Computed values

When the band of the Si-N stretch of NH2 bonded to Si (mixed with the motion of the slab's own bonds; 4 modes per cell) at the reacting site after the step N-H* + HfCl4 → N-HfCl3* + HCl on α-cristobalite SiO₂(101) slab bearing 4.9 NH₂ per square nanometer of surface (1.6 nm² surface cell) is calculated with rev-vdW-DF2 (remark: one of several forms of this termination; the product may have lower forms), the average bond length for the stretching mode is 1.719 Å. We ran r²SCAN+rVV10 on the band of the Si-C stretch of CH3 bonded to Si (one mode per cell) at the reacting site after the step SiH3CH3(g) → SiH3* + CH3* (at the two atoms of one dimer (bare Si and bare Ge)) on otherwise H-covered Si(001)-2×1 (2.4 nm² cell) (remark: the product may have lower forms) and found that its average bond length for the stretching mode is 1.884 Å and its longitudinal interatomic force constant (Cartesian IFC) of the bond is 13.3 eV/Å². We ran GGA-PBEsol on the band of the Hf-O stretch of O bonded to three Hf (mixed with the antisymmetric Hf-O stretch of OH bonded to two Hf; antisymmetric Hf-O stretch of O bonded to three Hf; the higher in wavenumber of 2 such; one mode per cell) at the reacting site after the step O-H* + O-HfCl3* → (O)2HfCl2* + HCl (earlier: HfCl4 binds at O-H and loses Cl as HCl; one surface proton had also moved) on hydroxylated m-HfO₂(001) (7.6 μ-OH per nm²) (1.1 nm² surface cell) (remark: the product may have lower forms) and found that its average bond length for the stretching mode is 2.092 Å. We ran GGA-PBEsol on the band of the antisymmetric Hf-N stretch of NH2 bonded to Hf (mixed with the rock of NH2 bonded to Hf; the lower in wavenumber of 2 such; one mode per cell) at the reacting site after the step N-H* + N-Hf(NH2)3* → (N)2Hf(NH2)2* + NH3 (earlier: HfCl4 binds at N-H and loses Cl as HCl, then NH3 replaces the grafted group's Cl with NH2, releasing HCl (three times)) on β-Si₃N₄(0001) surface terminated with 6.0 NH₂ and 6.0 NH per nm² (1.5 nm² surface cell) (remark: the product may have lower forms) and found that its average bond length for the stretching mode is 2.100 Å. When the band of the W-O stretch of O bonded to C and two W (mixed with the skeletal bend at C bonded to O, Ru and three W; one mode per cell) at the reacting site after the step Ru(dmbd)(CO)3 → Ru(dmbd)(CO)2* + CO* (dmbd = 2,3-dimethylbutadiene) on W(110) (clean) (1.1 nm² surface cell) is calculated with r²SCAN+rVV10 (remark: the product may have lower forms), the average bond length for the stretching mode is 2.237 Å, the longitudinal interatomic force constant (Cartesian IFC) of the bond is 3.5 eV/Å² and the band composition (share of the assigned motion) is 29 %. We ran GGA-PBEsol on the band of the S-C stretch of CH2 bonded to C and S (one mode per cell) at the reacting site after the step EtSH → SEt* + H* (EtSH dissociates at a bond to H) on Mo(110) (clean) (1.1 nm² surface cell) (remark: the product may have lower forms) and found that its average bond length for the stretching mode is 1.844 Å. We ran GGA-PBEsol on the band of the Al-N stretch of NH2 bonded to Al (2 modes per cell) at the reacting site after the step N-H* + Hf(NMe2)4 → N-Hf(NMe2)3* + HNMe2 on (101̄0) face of AlN whose topmost Al atoms each carry one NH₂ and whose topmost N atoms each carry one H (0.9 nm² surface cell) (remark: the product may have lower forms) and found that its average bond length for the stretching mode is 1.840 Å. We ran GGA-PBEsol on the band of the antisymmetric C-H stretch of CH3 bonded to Ru (2 modes per cell) at the reacting site after the step InMe3 → InMe2* + Me* on (2×2)-O/Ru(0001), 0.25 ML in hcp hollow sites (1.0 nm² surface cell) (remark: another conformer than in r2SCAN+rVV10; the product may have lower forms) and found that its average bond length for the stretching mode is 1.108 Å. We ran rev-vdW-DF2 on the band of the O-H stretch of weakly hydrogen-bonded OH bonded to Ge and Hf (one mode per cell) at the reacting site after the step O-H* + HfCl4 → O-HfCl3* + HCl on germanium (100)-(2×1) surface with one OH group and one hydrogen atom per dimer and the groups lined up on one side of the row (1.3 nm² surface cell) (remark: the product may have lower forms) and found that its average bond length for the stretching mode is 0.983 Å. We ran GGA-PBEsol on the band of the C-H stretch of CH bonded to three C (the lower in wavenumber of 2 such; one mode per cell) at the reacting site after the step C-H* + Hf(NMe2)4 → C-Hf(NMe2)3* + HNMe2 on H-passivated diamond(111) with a single H on each top-layer C (0.9 nm² surface cell) (remark: the product may have lower forms) and found that its average bond length for the stretching mode is 1.123 Å. When the band of the Si-O stretch of O bonded to Ga and Si (mixed with the Si-O stretch of OH bonded to Si; one mode per cell) at the reacting site after the step O-Si(SiCl3)Cl2* + H2O → O-Si(SiCl3)Cl(OH)* + HCl (earlier: Si2Cl6 binds at O-H and loses Cl as HCl; SiCl3 = trichlorosilyl) on amorphous InGaZnO₄ with a surface OH density of 6.9 nm⁻² (1.2 nm² surface cell) is calculated with r²SCAN+rVV10 (remark: one small patch, and a learned potential made the glass; the product may have lower forms), the average bond length for the stretching mode is 1.599 Å, the longitudinal interatomic force constant (Cartesian IFC) of the bond is 31.5 eV/Å² and the band composition (share of the assigned motion) is 65 %. We ran rev-vdW-DF2 on the band of the Al-O stretch of OH bonded to two Al (3 modes per cell) at the reacting site after the step O-SiMe3* + Al2Me6 → O-Al2Me5* + SiMe4 (earlier: SiMe3(NMe2) binds at O-H and loses NMe2 as HNMe2) on hydroxylated (0001) surface of α-Al₂O₃ at a bridging OH coverage of 15.3 nm⁻² (1.4 nm² surface cell) (remark: the product may have lower forms) and found that its average bond length for the stretching mode is 1.827 Å.